First-principles data

HSE06 on r²SCAN geometries predicts that an extra iridium atom in phosphosilicate glass with a 1:8 P-to-Si ratio (charge +3, Fermi level at mid-gap, mean over cells' lowest sites) (remark: not checked against measurements; the glass is a bond-switching model) has a solution energy relative to an isolated Ir atom of 3.00 eV.
PBEsol on r²SCAN geometries gives W incorporated on the Rh sublattice in rhodium aluminide (RhAl) (Pm3̄m) (rich limits set by the pure elements or spontaneous vacancies, ignoring other compounds) (remark: not checked against measurements) a solution energy of W under Rh-rich conditions, relative to bulk W of 3.04 eV and a solution energy of W under Al-rich conditions, relative to bulk W of 1.10 eV.
DFT-r2SCAN predicts that the bound P–vacancy pair, with the vacancy on the Ta site, in tantalum heminitride (Ta₂N) (P3̄1m) (P next to 5 Ta and 1 N, host N displaced off the lattice sites, including the vacancy's formation, P taken from PH3 with release of H2, removed Ta referred to the pure element) (remark: not checked against measurements) has an energy of solution ΔE_sol (ZPE not included) of 2.41 eV and a zero-point-corrected energy of solution ΔE_sol of 2.24 eV.
DFT-r2SCAN gives Mg incorporated on the Si sublattice in niobium disilicide (NbSi₂) (P6₂22) (rich limits set by the pure elements or spontaneous vacancies, ignoring other compounds) (remark: not checked against measurements) a solution energy of Mg under Nb-rich conditions, relative to bulk Mg of 0.57 eV and a solution energy of Mg under Si-rich conditions, relative to bulk Mg of 1.37 eV.